Simulation summary

* O on a monolayer Hf skin over a Nb interlayer on Hf(0001): HSE06 (VASP, free layers: 2, k points: 12, layers: 4) (remark: may be unconverged) adsorption-induced work-function shift ΔΦ at θ = 1/4 ML -0.25 eV
* O adsorbed on monolayer Co on Rh/Cu(111) under +2% strain: the mean of r2SCAN and BEEF-vdW (remark: may be unconverged) adsorption-induced work-function shift ΔΦ at θ = 1/4 ML 0.53 eV
* oxygen chemisorbed on a one-atom-thick cobalt overlayer on the (111) face of rhodium at -4 percent strain: the mean of r2SCAN and BEEF-vdW (remark: may be unconverged) adsorption-induced work-function shift ΔΦ at θ = 1/4 ML 0.50 eV
* O* on Ir(111): the mean of r2SCAN and BEEF-vdW (remark: may be unconverged) adsorption-induced work-function shift ΔΦ at θ = 1/4 ML 0.24 eV